DFT results

* WMo6(110) slab in C2/m, 4.3 Å thick: PBE surface energy 2.93 J/m2
* Mo(111) slab in Im-3m, 8.2 Å thick: PET-OMAD-S (machine-learned potential) surface energy 3.30 J/m2; vs experimental value: Mo (Im-3m): mean surface energy 1.96 J/m² (solid at melting point)
* AuNiSb2(11-20) slab in P-3m1, 8.4 Å thick: optB88-vdW (remark: doubtful: it includes the strain energy of another functional's geometry) surface energy 0.82 J/m2
* In3AsSb2(11-20) slab in P-3m1, 8.2 Å thick: r2SCAN (remark: doubtful: it includes the strain energy of another functional's geometry) surface energy 0.46 J/m2
* Sc4InGa in P-6m2, (11-20) surface, 9.9 Å film: PBEsol (remark: doubtful: it includes the strain energy of another functional's geometry) surface energy 1.38 J/m2
* SrCaCd4Sb4(010) slab in C2/m, 9.4 Å thick: AM05 (remark: doubtful: it includes the strain energy of another functional's geometry) surface energy 0.52 J/m2
* AgFeAs(001) slab in P4/nmm, 18.3 Å thick: r2SCAN (remark: doubtful: it includes the strain energy of another functional's geometry) surface energy 0.83 J/m2
* LaCu2Si2(100) slab in I4/mmm, 6.2 Å thick: PET-OMAD-S (machine-learned potential) surface energy 1.36 J/m2
* wurtzite AlN in P63mc, (11-20) surface, 4.7 Å film: PBE surface energy 2.31 J/m2
* fcc Ni(111) slab, 4.1 Å thick: LDA surface energy 2.55 J/m2; vs experimental value: Ni (Fm-3m): mean surface energy 1.9 J/m²
* 3C-Ag(001) slab, 12.0 Å thick: EAM (force field) surface energy 0.98 J/m2; vs experimental value: Ag (Fm-3m): mean surface energy 1.14 J/m²
* Cd2PCl(11-20) slab in R3m, 6.5 Å thick: revPBE+D3 surface energy 0.41 J/m2
* CeNi2SiGe(100) slab in I4mm, 4.1 Å thick: PBE surface energy 1.44 J/m2
* Ru in Fm-3m, (001) surface, 3.7 Å film: EAM (force field) surface energy 2.89 J/m2
* InAlAs2(10-10) slab in P-3m1, 10.0 Å thick: PBEsol+D3(BJ) (remark: doubtful: it includes the strain energy of another functional's geometry) surface energy 1.09 J/m2
* MoNi4 in I4/m, (110) surface, 4.1 Å film: PBE surface energy 2.46 J/m2
* AgInSe2 in P4/nmm, (100) surface, 7.8 Å film: PBEsol surface energy 0.40 J/m2
* PbCdSeTe(11-20) slab in R3m, 6.5 Å thick: PBE surface energy 0.17 J/m2
* Zr5C2N3(100) slab in C2/m, 7.3 Å thick: r2SCAN (remark: doubtful: it includes the strain energy of another functional's geometry) surface energy 2.03 J/m2
* KH(001) slab in Fm-3m, 5.6 Å thick: PBEsol surface energy 0.15 J/m2
* rocksalt LuS(110) slab, 9.4 Å thick: PBEsol surface energy 1.25 J/m2
* BaS2(001) slab in Cmcm, 15.0 Å thick: PBEsol surface energy 0.38 J/m2
* Li3Sb(111) slab in Pm-3m, 9.5 Å thick: LDA surface energy 0.51 J/m2
* Ga3AsSb2 in I-4m2, (100) surface, 4.2 Å film: PET-OMat-S+D3(BJ) (machine-learned potential) surface energy 0.60 J/m2